Compound	Symmetry	Method	Result
In3AlP2Sb2	Cmm2, no. 35	r²SCAN	lowest optical phonon frequency at Γ (imaginary shown as negative) 50.84 1/cm; Tr(κ_L)/3 at room temperature 13.56 W/m·K; isotopically pure lattice thermal conductivity κ_pure at room temperature, averaged over x, y and z 13.65 W/m·K
LaCoBN	P4/nmm, no. 129	r²SCAN	density of states within about 0.2 eV of the Fermi energy 0.213 states/eV per atom; G_VRH 79.13 GPa; isotropic Young's modulus in the Voigt–Reuss–Hill (VRH) scheme 205.9 GPa; C11 260.1 GPa; C12 140.9 GPa; C13 118.3 GPa